DFT results

MgMnIr2 [#123]
functional: r²SCAN
iridium electric field gradient (Vzz): 3.93 ×10²¹ V/m²
Ir-site field-gradient asymmetry parameter: 0.55
modulus of the iridium nuclear quadrupole coupling e²Qq/h: 77.4 MHz
highest Ir NQR frequency: 40.6 MHz

Ca6Au5Sb [#71]
functional: r²SCAN
Sb-site field-gradient asymmetry parameter: 0.16

Ag2CdGeTe2Se2 [Fmm2]
functional: r²SCAN+rVV10
Ge a-axis RMS displacement at 298 K: 0.120 Å
Ge rms displacement from equilibrium along b, ⟨u_b²⟩^(1/2), at 298 K: 0.119 Å
rms vibrational amplitude of germanium in the c direction at 298 K: 0.118 Å
Te a-axis RMS displacement at 298 K: 0.197 Å
Te rms displacement from equilibrium along b, ⟨u_b²⟩^(1/2), at 298 K: 0.129 Å
rms vibrational amplitude of tellurium in the c direction at 298 K: 0.141 Å

La10Se19 [P42/n]
functional: r²SCAN+rVV10 shifted to the HSE06 gap
direct absorption coefficient at 589 nm: 33 per μm

BaCaMgP2 [#36]
functional: HSE06 with spin–orbit coupling
intrinsic Saa(600 K): -994 uV/K
Sb (undoped, 600 K): -411 uV/K
thermopower S (undoped, c direction, 600 K): 656 uV/K

Ga4Sb3As [#121], Sb self-interstitial, in the growth that favours it most
functional: r²SCAN+rVV10 with HSE06 band edges
formation energy with the Fermi level at midgap: 3.02 eV

Hf5Co2Au [#140]
functional: r²SCAN
gold electric field gradient (Vzz): 3.63 ×10²¹ V/m²
Au-site field-gradient asymmetry parameter: 0.00

Ni2PtAu [#47]
functional: r²SCAN
platinum electric field gradient (Vzz): 5.88 ×10²¹ V/m²
Pt-site field-gradient asymmetry parameter: 0.68